DFT results

Compound  Space group  System  Functional  Remark  Surface energy [J/m²]
YAsTe  No. 62  (001) surface, 8.0 Å thick film  BEEF-vdW  doubtful: it includes the strain energy of another functional's geometry  0.74
Ni3Te2Se4  No. 12  (110) surface, 7.2 Å thick film  HSE06  doubtful: it includes the strain energy of another functional's geometry  0.66
Au2Al  No. 36  (010) surface, 4.4 Å thick film  r2SCAN  -  1.06
Rb3O4F  No. 139  (100) surface, 6.1 Å thick film  r²SCAN+D3(BJ)  doubtful: it includes the strain energy of another functional's geometry  0.42
Ti2IrO5  No. 12  (001) surface, 9.7 Å thick film  r2SCAN  -  1.18
TaNbMoP3  No. 8  (010) surface, 9.8 Å thick film  AM05  doubtful: it includes the strain energy of another functional's geometry  2.72
In2PSb  C2  (100) surface, 4.4 Å film  HSE06  -  0.41
PtAuAg2  No. 187  (11-20) surface, 5.6 Å thick film  MACE-MPA-0 (machine-learned potential)  -  1.08
AuCu8  No. 139  (101) surface, 9.9 Å thick film  PET-OMAD-S (machine-learned potential)  -  1.78
In6Ga2Bi  C2/m  (010) surface, 4.7 Å film  PBEsol  -  0.48
ScCoTiSi2  No. 12  (010) surface, 7.7 Å thick film  PBEsol  -  2.40
Pd7ZnSb2As2  I4/mmm  (100) surface, 8.0 Å film  PBEsol  -  1.04
Mg2Pd3Zn  P4/mmm  (110) surface, 8.4 Å film  r2SCAN  -  1.33
PtAg5  P-62m  (10-10) surface, 8.5 Å film  LDA  doubtful: it includes the strain energy of another functional's geometry  1.50
Cd5Se3Te2  I-4m2  (100) surface, 8.8 Å film  PBEsol  -  0.29
AgSbS2  Pnma  (100) surface, 12.4 Å film  HSE06  -  0.33